First-principles data

TiWS2Se2 (P-3m1) was studied in HISS, where its calculated bandgap energy equals 0.00 eV.
PdPtV6 (Pm-3) was studied in HSE03, where its calculated bandgap energy equals 0.00 eV.
Within HSE06+D3(BJ), C20H17N3O3 (P1) (at 1 GPa) is found to have a calculated bandgap energy of 4.03 eV.
Within evGW0@PBEsol, AsCuLiRb (P21/m) (+2% biaxial strain in the (001) plane) is found to have a calculated bandgap energy of 1.03 eV.
ZrTiSe2S2 (P2/m) was studied in HSE06+D3, where its calculated bandgap energy equals 0.73 eV.
MoSi4Ta2Ti (Pmm2) (+1% uniaxial strain along [010]) was studied in HSE06, where its calculated bandgap energy equals 0.00 eV.
HOScSe (Cmc21) was studied in r²SCAN+D3(BJ), where its calculated bandgap energy equals 2.52 eV.
Within HSE03, La3Pt4Sc (P4/mmm) is found to have a calculated bandgap energy of 0.00 eV.
La4N2O3 (C2/m) (+2.4% biaxial strain in the (001) plane, other dimensions held) was studied in HSE06, where its calculated bandgap energy equals 2.84 eV.
Within r2SCAN, AgBi4Ni (P4/mmm) is found to have a calculated bandgap energy of 0.00 eV.
Within PBE0, H8N2S2Si4 (C2/c) is found to have a calculated bandgap energy of 5.02 eV.
Within HSE06, V3PtN (Pm-3m) is found to have a calculated bandgap energy of 0.00 eV.
Within r²SCAN-L, As4Cd5P2Rb2Zn3 (Fmm2) is found to have a calculated bandgap energy of 0.50 eV.
Within HSE06, C4CsCu2K (P4/mmm) is found to have a calculated bandgap energy of 3.06 eV.
α-O3W (P4/nmm) (+2.25% shear strain between [001] and [100]) was studied in HSE06, where its calculated bandgap energy equals 1.72 eV. Experimentally, unstrained O3W (γ, monoclinic I) has a band gap of 2.6 eV (298 K).
GaPd6W (P4/mmm) was studied in HSE06, where its calculated bandgap energy equals 0.00 eV.